Computed values

Formula & Space group & System & Method & Result & observed \\
\hline
AlIn₂N₃ & Cm & - & DFT-r2SCAN & unit-cell parameter a 12.40 angstrom; unit-cell edge length b 3.382 angstrom; cell length c 8.133 angstrom & - \\
Co₂Fe₅NiPd₂ & P4/mmm & - & DFT-PBEsol & unit-cell parameter a 2.649 angstrom; cell length c 16.88 angstrom & - \\
Co₃Ni₅ & Cmmm & iron at the nickel position (Fe_Ni) (site 3 of 3), 1 in 20 & DFT-r2SCAN & unit-cell parameter a 6.884 angstrom; unit-cell edge length b 7.142 angstrom; cell length c 3.470 angstrom; mean distance between the dopant and its 12 nearest neighbours 2.487 angstrom; ΔV/V (per-atom volumes) 0.415 % & - \\
MoNTa & P4/nmm & platinum at the molybdenum position (Pt_Mo), 1 in 8 & DFT-r2SCAN & unit-cell parameter a 3.042 angstrom; cell length c 8.039 angstrom; average distance from the impurity site to its closest neighbour 2.580 angstrom; ΔV/V (per-atom volumes) 0.505 % & - \\
Pb6SnS7 & Immm & - & DFT-r2SCAN & unit-cell parameter a 4.208 angstrom; unit-cell edge length b 5.955 angstrom; cell length c 29.47 angstrom & - \\
BaCrS₂ & P4/nmm & cesium at the barium position (Cs_Ba), 1 in 8 & DFT-r2SCAN & unit-cell parameter a 4.619 angstrom; cell length c 9.203 angstrom; mean distance between the dopant and its 14 nearest neighbours 3.640 angstrom; ΔV/V (per-atom volumes) 1.133 % & - \\
tungsten & Im3̄m & - & DFT-r2SCAN & unit-cell parameter a 3.170 angstrom & a = 3.158 Å (bcc, 298 K) \\
beta-NaFeO2-type zinc germanium nitride & - & beryllium at the zinc position (Be_Zn), 1 in 8 & DFT-PBEsol & unit-cell parameter a 5.413 angstrom; unit-cell edge length b 6.346 angstrom; cell length c 5.146 angstrom; mean distance between the dopant and its 4 nearest neighbours 1.833 angstrom; ΔV/V (per-atom volumes) -2.354 % & - \\
Ti2PdIn & P4/mmm & Ag substituting for Pd, 1 in 8 & DFT-r2SCAN & unit-cell parameter a 3.996 angstrom; cell length c 4.281 angstrom; mean distance between the dopant and its 12 nearest neighbours 2.924 angstrom; ΔV/V (per-atom volumes) 0.636 % & - \\
MoS₄Ti & P6̄m2 & hafnium at the titanium position (Hf_Ti), 1 in 4 & rev-vdW-DF2 & unit-cell parameter a 3.265 angstrom; cell length c 12.15 angstrom; mean distance between the dopant and its 6 nearest neighbours 2.495 angstrom; ΔV/V (per-atom volumes) 1.867 % & - \\
Zr6PdSn2 & P31m & - & DFT-r2SCAN & unit-cell parameter a 8.016 angstrom; cell length c 3.573 angstrom & - \\
Hf₂PdSi₂ & C2/m & - & DFT-r2SCAN & unit-cell parameter a 10.19 angstrom; unit-cell edge length b 3.912 angstrom; cell length c 9.430 angstrom; density 10.42 g/cc; average nearest-neighbor distance ⟨dNN⟩ 2.511 angstrom; cell angle beta (conventional cell) 118.3 deg & - \\
MoS₄W & - & free-standing 2D crystal & DFT-HSE06 & unit-cell parameter a 5.462 angstrom; unit-cell edge length b 6.306 angstrom; separation of the outermost nuclei along the surface normal 3.101 angstrom & - \\
AsAuBi₂ & R3m & germanium at the arsenic position (Ge_As), 1 in 7 & DFT-r2SCAN & unit-cell parameter a 4.059 angstrom; cell length c 22.16 angstrom; mean distance between the dopant and its 6 nearest neighbours 2.985 angstrom; ΔV/V (per-atom volumes) 0.070 % & - \\
Ag₃Cl₄Li & I4̄2m & sulfur at the chlorine position (S_Cl), 6.25% S & DFT-PBEsol & unit-cell parameter a 5.654 angstrom; cell length c 11.49 angstrom; mean distance between the dopant and its 4 nearest neighbours 2.368 angstrom; ΔV/V (per-atom volumes) -4.447 % & - \\
purple plague (AuAl2) & Fm-3m & - & DFT-r2SCAN & unit-cell parameter a 6.011 angstrom & a = 5.997 Å (cF12) \\
LiBaBiCl6 & P312 & - & DFT-PBEsol & unit-cell parameter a 6.772 angstrom; cell length c 6.602 angstrom; density 3.584 g/cc; average nearest-neighbor distance ⟨dNN⟩ 2.636 angstrom; average distance from Cl to its 3 nearest neighbors 2.774 angstrom & - \\
Sc₃Te₄ & Pbam & - & DFT-r2SCAN & unit-cell parameter a 6.811 angstrom; unit-cell edge length b 14.36 angstrom; cell length c 4.158 angstrom & - \\
Ca₂Ni₃O₈ & C2/m & - & DFT-HSE06 & unit-cell parameter a 10.91 angstrom; unit-cell edge length b 5.717 angstrom; cell length c 4.864 angstrom; density 4.455 g/cc; average nearest-neighbor distance ⟨dNN⟩ 1.905 angstrom; cell angle beta (conventional cell) 109.3 deg & - \\
Rh4SiP & R-3m & S substituting for P, 1 in 4 & DFT-r2SCAN & unit-cell parameter a 3.923 angstrom; cell length c 19.12 angstrom; mean distance between the dopant and its 8 nearest neighbours 2.375 angstrom; ΔV/V (per-atom volumes) 0.033 % & - \\
Cs3K2AgBi2 & C2/m & - & DFT-r2SCAN & unit-cell parameter a 11.01 angstrom; unit-cell edge length b 6.356 angstrom; cell length c 10.69 angstrom; density 4.743 g/cc; average nearest-neighbor distance ⟨dNN⟩ 3.403 angstrom; average distance from Ag to its 2 nearest neighbors 2.773 angstrom & - \\
MgNi5 & - & (010) film, about 11 Å thick & DFT-PBEsol & unit-cell parameter a 3.531 angstrom; unit-cell edge length b 3.557 angstrom; average nearest-neighbor distance ⟨dNN⟩ 2.467 angstrom; separation of the outermost nuclei along the surface normal 8.924 angstrom & - \\
Au₄Mg₂ScSr & R3̄m & - & DFT-PBEsol & unit-cell parameter a 4.665 angstrom; cell length c 26.52 angstrom & - \\
BiCaClS₂ & C2/m & - & DFT-r2SCAN & unit-cell parameter a 13.35 angstrom; unit-cell edge length b 4.012 angstrom; cell length c 9.998 angstrom & - \\